According to r2SCAN meta-GGA, Y₂RhIr₃Si₄ (P4̄m2, #115) has a calculated band gap in the presence of spin-orbit coupling of 0.00 eV.
At the r2SCAN+rVV10 level, Cu₃Bi (P3̄m1, #164) shows a calculated band gap in the presence of spin-orbit coupling of 0.00 eV.
According to r2SCAN meta-GGA, BaLa₃Au₄ (Pm, #6) has a calculated band gap in the presence of spin-orbit coupling of 0.00 eV.
At the r2SCAN meta-GGA level, Y₂SnSi₂ (P4/mbm, #127) shows a calculated band gap in the presence of spin-orbit coupling of 0.00 eV.